DFT results

Compound & System & Functional & Remark & Isotropic ⁹¹Zr hyperfine coupling a [MHz] \\
\hline
monoclinic ZrO₂ & vacancy-Ga pair (VO–GaZr), charge +2, spin 1/2, on the O site with 3 Zr at a mean 2.09 Å, about C1 symmetry, nucleus: Zr with 7 O at 2.04 to 2.30 Å, 4.47 Å from the atom with the most spin & r2SCAN on HSE06 geometries & the isotropic part is numerically unsure by about 3 MHz; the isotropic part lacks core polarization; in a test radical the isotropic part was over 25% off the all-electron value & -1.81 \\